{"compound": "Ta3Mn8Al intermetallic", "space_group": "P3m1", "method": "r²SCAN", "elastic stiffness C11 [GPa]": 263, "elastic stiffness C12 [GPa]": 45.8, "elastic stiffness C13 [GPa]": 54.6, "elastic stiffness C33 [GPa]": 296, "elastic stiffness C44 [GPa]": 94.4, "elastic stiffness C14 [GPa]": 2.6}
{"compound": "TaRuPdPt intermetallic", "space_group": "Pmmm", "method": "r²SCAN", "CIE 1976 lightness": 83, "color coordinate a*": -1, "b*": 2, "C* value in CIELAB color space": 2}
{"compound": "MnNb3Te6 (manganese niobium telluride)", "space_group": "P6322", "method": "r2SCAN+rVV10", "number of electrons in occupied 5p states per Te atom": 4.3, "normalized first moment of the occupied Te 5p projected density of states about E_F [eV]": -3.27}
{"compound": "InGaF4 (indium gallium fluoride)", "space_group": "C2/c", "method": "r2SCAN+rVV10 shifted to the HSE06 gap", "direct absorption onset at α = 1 μm⁻¹ [eV]": 4.25, "calculated absorption threshold measured from the band-gap energy [eV]": 0.45, "direct absorption onset at α = 10 μm⁻¹ [eV]": 4.61, "direct absorption coefficient at 589 nm [per μm]": 0.00, "limiting efficiency of a 0.5-micrometre-thick solar cell based on the direct absorption spectrum [%]": 0.0}
{"compound": "BiMnO(AsO4)", "space_group": "P-1", "method": "r2SCAN+U", "elastic stiffness C45 [GPa]": 6.5, "elastic stiffness C46 [GPa]": 6.0, "elastic stiffness C56 [GPa]": 7.7}
{"compound": "ZnAl2O4 spinel", "space_group": "Fd-3m", "method": "r²SCAN", "elastic stiffness C11 [GPa]": 306, "elastic stiffness C12 [GPa]": 166, "elastic stiffness C44 [GPa]": 149, "lab value": "C11 295 GPa (spinel, single crystal, 298 K, Brillouin scattering), C12 163 GPa (spinel, single crystal, 298 K, Brillouin scattering), C44 139 GPa (spinel, single crystal, 298 K, Brillouin scattering)"}
{"compound": "RbCuMgCl6 (rubidium copper magnesium chloride)", "space_group": "C2", "method": "r2SCAN+rVV10 shifted to the HSE06 gap", "long-wavelength refractive index": 2.14, "clamped-ion dielectric permittivity ε(∞)": 4.56, "optical birefringence (λ → ∞)": 0.827, "Δn at 589 nm": 0.281, "direct absorption onset at α = 1 μm⁻¹ [eV]": 1.53, "calculated absorption threshold measured from the band-gap energy [eV]": 0.16}
{"compound": "CuSb(PO4)2", "space_group": "P21/m", "method": "HSE06", "calculated band-gap energy [eV]": 0.99}
{"compound": "Sr2LaBiO6 (strontium lanthanum bismuth oxide)", "space_group": "C2/m", "method": "HSE06", "calculated band-gap energy [eV]": 3.39}
{"compound": "CuPd3O8 (copper palladium oxide)", "space_group": "C2/m", "method": "r2SCAN+rVV10", "hull distance [meV atom⁻¹]": 122, "cohesive energy (E_coh) [eV per atom]": 3.76, "volumetric mass density [g/cm³]": 6.37}
{"compound": "Ca2AuGa7 intermetallic", "space_group": "P4mm", "method": "r²SCAN", "N(E_F) [per eV per atom]": 0.21}
{"compound": "AgS2Cl", "space_group": "C2/m", "method": "r2SCAN+rVV10", "m_dh* [m_0]": 0.64, "valence band effective density of states N_v at 300 K [cm^-3]": 1.3e+19, "E(VB) − E(VB−1) [eV]": 0.26}